According to HSE06, neutral Vac_{In} in Zr₂In in P6₃/mmc, hexagonal (36-atom supercell, Zr-rich conditions) (remark: doubtful: it includes the strain energy of another functional's geometry) has a formation enthalpy of 2.16 eV.

At the LDA level, a neutral Sc vacancy (next to 3 P and 3 S) in Sc8P3S4 in C2/m (30-atom cell, from the pure elements) (remark: doubtful: it includes the strain energy of another functional's geometry) shows a formation enthalpy of 3.84 eV.

According to r2SCAN, neutral Vac_{Ag} in Ru₆IrAg in P4/mmm, tetragonal (32-atom supercell, elemental reference states) has a formation enthalpy of 1.28 eV.

According to PBEsol, neutral Vac_{O} in Zr₄CO in Pnc2, orthorhombic (24-atom supercell, elemental reference states) has a formation enthalpy of 6.04 eV.

According to PET-OMat-S (machine-learned potential), neutral Vac_{Pt} (site 1 of 5) in Mn₃Pt₁₂Sn in P4/mmm, tetragonal (32-atom supercell, elemental reference states) has a formation enthalpy of 1.60 eV.

At the OFR2 level, neutral Vac_{W} (site 2 of 3) in ordered W₀.₆₂₅Mo₀.₃₇₅ in P4/mmm, tetragonal (32-atom supercell, Mo-rich conditions) (remark: doubtful: it includes the strain energy of another functional's geometry) shows a formation enthalpy of 3.44 eV.

At the optB88-vdW level, neutral Sb_{As} (site 3 of 5) in Ga₂Al₆As₅Sb₃ in Cm, monoclinic (48-atom supercell, elemental reference states) (remark: doubtful: it includes the strain energy of another functional's geometry) shows a formation enthalpy of 0.90 eV.

At the HSE06 level, neutral Baᵢ in BaBiSe₃ in P-1, triclinic (30-atom supercell, elemental reference states) (remark: doubtful: it includes the strain energy of another functional's geometry) shows a formation enthalpy of -1.01 eV.

At the PBEsol level, neutral Au_{Se} in AuGaSe₂ in P4₂/m, tetragonal (32-atom supercell, elemental reference states) shows a formation enthalpy of 2.18 eV.

According to HSE06, neutral Vac_{F} (site 1 of 3) in Sc₂InF₇ in Cmmm, orthorhombic (30-atom supercell, elemental reference states) has a formation enthalpy of 6.38 eV.

At the LDA level, neutral Zr_{Sb} in Zr₁₀AlSnSb₄ in C2, monoclinic (32-atom supercell, elemental reference states) (remark: doubtful: it includes the strain energy of another functional's geometry) shows a formation enthalpy of 2.73 eV.

At the PBEsol level, neutral La_{Mg} (next to 2 Cu, 5 La, 4 Mg and 1 Pt) in Mg₄La₂PtCu in Amm2, orthorhombic (32-atom supercell, elemental reference states) shows a formation enthalpy of 0.80 eV.

According to PBEsol, neutral Si_{Pt} (site 2 of 3) in Ca₂ScPt₄Si₃ in C222, orthorhombic (30-atom supercell, elemental reference states) has a formation enthalpy of 1.47 eV.

At the r2SCAN+D3(BJ) level, neutral Hᵢ in Sr₂TeBr₂ in R-3m, rhombohedral (35-atom supercell, elemental reference states) shows a formation enthalpy of 1.76 eV.

At the r2SCAN level, neutral Vac_{Ba} in cubic BaOsO₃ (35-atom supercell, elemental reference states) shows a formation enthalpy of 5.29 eV.

At the PBEsol level, neutral Vac_{Na} (site 2 of 3) in Na₅PuO₆ in C2/m, monoclinic (36-atom supercell, elemental reference states) shows a formation enthalpy of 3.23 eV.

According to HSE06+D3(BJ), neutral Se_{Pt} (site 2 of 5) in ordered PtS₀.₈Se₁.₂ in P3m1, trigonal (60-atom supercell, elemental reference states) (remark: doubtful: it includes the strain energy of another functional's geometry) has a formation enthalpy of 2.21 eV.

At the PET-OMat-S (machine-learned potential) level, a neutral C vacancy (next to 6 Ta) in Ta5WC6 in C2/m (36-atom cell, from the pure elements) shows a formation enthalpy of 0.06 eV.

According to PBEsol, a neutral Sr vacancy (next to 4 Ba, 6 Ca and 2 Sr) in Ba3Sr3Ca8 in P-1 (28-atom cell, from the pure elements) has a formation enthalpy of 0.87 eV.

At the HSE06 level, neutral Mg_{Ni} in SrMg₁₁Ni in C2/m, monoclinic (52-atom supercell, elemental reference states) (remark: doubtful: it includes the strain energy of another functional's geometry) shows a formation enthalpy of 0.15 eV.

According to optB88-vdW, neutral Sb_{Ir} (next to 6 La and 3 Sb) in LaIrSb in P31m, trigonal (27-atom supercell, elemental reference states) (remark: doubtful: it includes the strain energy of another functional's geometry) has a formation enthalpy of 1.72 eV.

At the HSE06 level, neutral Al_{Ca} in CaAuAl in Pnma, orthorhombic (24-atom supercell, elemental reference states) (remark: doubtful: it includes the strain energy of another functional's geometry) shows a formation enthalpy of 1.49 eV.

According to LDA, neutral Caᵢ in Cs₄CaF₅ in I4/m, tetragonal (30-atom supercell, elemental reference states) (remark: doubtful: it includes the strain energy of another functional's geometry) has a formation enthalpy of 1.79 eV.

At the optPBE-vdW level, neutral Vac_{Ni} (next to 4 Mn and 8 Ni) in MnFeNi₆ in P4/mmm, tetragonal (32-atom supercell, elemental reference states) (remark: doubtful: it includes the strain energy of another functional's geometry) shows a formation enthalpy of 1.47 eV.

According to r2SCAN, neutral Cuᵢ in ordered Mg₀.₇₅Zn₀.₂₅O in Imm2, orthorhombic (32-atom supercell, elemental reference states) has a formation enthalpy of 5.51 eV.

At the r2SCAN+SOC level, neutral Vac_{Ag} (site 1 of 3) in Mg₃AuAg₂ in P-3m1, trigonal (36-atom supercell, elemental reference states) (remark: doubtful: it includes the strain energy of another functional's geometry) shows a formation enthalpy of 0.27 eV.

According to PBEsol, a neutral H interstitial in LaNiO6At in P312 (27-atom cell, from the pure elements) has a formation enthalpy of 2.05 eV.

According to LDA, neutral Na_{Li} in NaLiBa₂H₆ in P4/mmm, tetragonal (40-atom supercell, elemental reference states) (remark: doubtful: it includes the strain energy of another functional's geometry) has a formation enthalpy of 0.75 eV.

According to PBEsol, neutral Sn_{Te} (site 3 of 3) in ordered Sn₀.₈Ge₀.₂Te in C2/m, monoclinic (30-atom supercell, elemental reference states) (remark: doubtful) has a formation enthalpy of 0.94 eV.

At the LDA level, neutral Vac_{Cd} in Mg₂Cd₂S₃Se in Cmmm, orthorhombic (32-atom supercell, elemental reference states) (remark: doubtful: it includes the strain energy of another functional's geometry) shows a formation enthalpy of 2.64 eV.

According to r2SCAN, neutral Tiᵢ in ScTi₂VO₆ in R3, rhombohedral (40-atom supercell, elemental reference states) (remark: doubtful: the reference from which the result counts may be unsound) has a formation enthalpy of 0.43 eV.

According to MACE-MPA-0 (machine-learned potential), neutral Vac_{N} (site 1 of 3) in In₄N₃P in Pm, monoclinic (32-atom supercell, elemental reference states) has a formation enthalpy of 0.83 eV.